Calculated properties

## Si(100)-(2×1) surface with all dimers doubly occupied by F (one per dimer atom), one impact of a neutral 50 eV Ar atom, at 55° polar incidence onto a 0 K slab, trajectory passing 1.84 Å from F 1.5 Å over the top and 1.23 Å from F 1.5 Å over the top, depths measured from the host's highest atom, positive downward, negative above
r²SCAN molecular dynamics results
remark: one trajectory, not a mean
lattice kinetic energy of the slab at time 0.8 fs: 0.00 eV
lattice kinetic energy of the slab at time 5 fs: 0.00 eV
lattice kinetic energy of the slab at time 9.2 fs: 0.00 eV
lattice kinetic energy of the slab at time 13.4 fs: 0.01 eV
lattice kinetic energy of the slab at time 17.6 fs: 0.10 eV
lattice kinetic energy of the slab at time 21.9 fs: 0.53 eV

## β-Si3N4(0001) with 6.0 NH2 and 6.0 NH per nm², after adding 2.7 HCl per nm², one impact of a neutral 25 eV Ar atom, incident along the normal, on a line that passes 1.67 Å from Cl 1.9 Å above the top and 1.51 Å from H 0.5 Å above the top, slab at 0 K, depths below the host's highest atom, negative above it
r²SCAN molecular dynamics results
remark: one trajectory, not a mean
lattice kinetic energy of the slab at time 1.2 fs: 0.00 eV
lattice kinetic energy of the slab at time 7.1 fs: 0.00 eV
lattice kinetic energy of the slab at time 13 fs: 0.01 eV
lattice kinetic energy of the slab at time 19 fs: 0.18 eV
lattice kinetic energy of the slab at time 25.2 fs: 1.43 eV
lattice kinetic energy of the slab at time 31.8 fs: 3.55 eV

## pristine (100)-oriented Si0.5Ge0.5 surface with p(2×2)-ordered asymmetric dimers, one impact of a neutral 50 eV Ar atom, incident along the normal, aimed at a point 0.1 Å from the highest atom, which is Ge, on a line that passes 0.09 Å from Ge at the top and 1.84 Å from Ge 1.7 Å below the top, slab at 0 K, depths below the host's highest atom, negative above it
r²SCAN molecular dynamics results
remark: one trajectory, not a mean
lattice kinetic energy of the slab at time 33.7 fs: 43.34 eV
lattice kinetic energy of the slab at time 47.3 fs: 39.33 eV
lattice kinetic energy of the slab at time 89 fs: 33.43 eV
lattice kinetic energy of the slab at time 466.4 fs: 3.49 eV

## fluorinated m-HfO2(-111) slab with F coverage of 18.3 nm⁻², one impact of a neutral 50 eV Ar atom, vertical incidence, aimed 0.1 Å from the highest Hf, line passing 0.54 Å from an F at z = +1.8 Å and 0.10 Å from an Hf at z = 0 (z up from the top), slab 0 K, depth below the host's top atom, negative above
r²SCAN molecular dynamics results
remark: the total energy wasn't well conserved; one trajectory, not a mean
lattice kinetic energy of the slab at time 192.4 fs: 9.70 eV
lattice kinetic energy of the slab at time 528 fs: 6.20 eV

## O/Mo(110) (2×1), θ = 0.5 ML, threefold-hollow adsorption, one impact of a neutral 50 eV Ar atom, incident at 30° from the normal, on a line that passes 0.18 Å from Mo at the top and 1.82 Å from O 1.1 Å above the top, slab at 0 K, depths below the host's highest atom, negative above it
r²SCAN molecular dynamics results
remark: one trajectory, not a mean
lattice kinetic energy of the slab at time 24.7 fs: 8.48 eV
lattice kinetic energy of the slab at time 35.4 fs: 32.21 eV
lattice kinetic energy of the slab at time 45.3 fs: 21.90 eV
lattice kinetic energy of the slab at time 54 fs: 21.90 eV
lattice kinetic energy of the slab at time 62.6 fs: 23.03 eV
lattice kinetic energy of the slab at time 71.2 fs: 19.83 eV

## α-cristobalite SiO2(101) slab with 4.9 OCH3 per nm² on its surface, one impact of a neutral 25 eV Ar atom, perpendicular incidence, path missing H (1.9 Å above the top) by 2.00 Å and H (0.6 Å above the top) by 1.51 Å, slab temperature 0 K, depth origin at the host's highest atom, increasing downward
r²SCAN molecular dynamics results
remark: the total energy wasn't well conserved; one trajectory, not a mean
lattice kinetic energy of the slab at time 1.2 fs: 0.00 eV
lattice kinetic energy of the slab at time 7.1 fs: 0.00 eV
lattice kinetic energy of the slab at time 13 fs: 0.01 eV
lattice kinetic energy of the slab at time 19 fs: 0.09 eV
lattice kinetic energy of the slab at time 25 fs: 0.37 eV
lattice kinetic energy of the slab at time 31.1 fs: 0.92 eV